crystal & space group & functional & ħω_p (minimum over directions) [eV] & free-carrier plasma frequency along the direction where it is highest [eV] & intraband plasma frequency for a-axis polarisation [eV] & b-axis plasma energy ħω_p [eV] & c-axis plasma frequency [eV] & rms Fermi velocity [10⁵ m/s] \\
\hline
Pd$_2$B & P4$_2$/mnm & r²SCAN & 4.62 & 6.35 & 6.35 & 6.35 & 4.62 & 7.89 \\
In$_6$Cu$_2$O$_5$Br$_5$ & Pmmn & r²SCAN & 0.20 & 3.21 & 3.20 & 3.21 & 0.20 & 8.71 \\